DFT results

Formula, Symmetry, Functional, Result
Na2CuP, Cmcm, r2SCAN, abs(C_Q) for Cu 52.1 MHz; highest NQR transition frequency for Cu 26.3 MHz; V_zz at the P nucleus -0.51 ×10²¹ V/m²; EFG asymmetry (P) 0.67
Pd8InSb2, C2/m, r2SCAN, abs(C_Q) for Sb 111 MHz; highest NQR transition frequency for Sb 32.2 MHz
RbGeAt3, P2_1/m, r2SCAN+rVV10, abs(C_Q) for Ge 26.4 MHz; highest NQR transition frequency for Ge 4.40 MHz
Ca2PtZn2, C2/c, r2SCAN, abs(C_Q) for Zn 22.4 MHz; highest NQR transition frequency for Zn 6.45 MHz
CrPd12Cu6, R-3, r2SCAN, abs(C_Q) for Cu 3.46 MHz; highest NQR transition frequency for Cu 1.87 MHz
Ta5Ga2Ge, I4/mcm, r2SCAN, abs(C_Q) for Ge 45.0 MHz; highest NQR transition frequency for Ge 7.49 MHz
Ba2Ag4Sb3As, P-4m2, r2SCAN+rVV10, abs(C_Q) for As 157 MHz; highest NQR transition frequency for As 78.7 MHz
RbBiP2S6, P2_1, r2SCAN+rVV10, abs(C_Q) for Bi 105 MHz; highest NQR transition frequency for Bi 16.2 MHz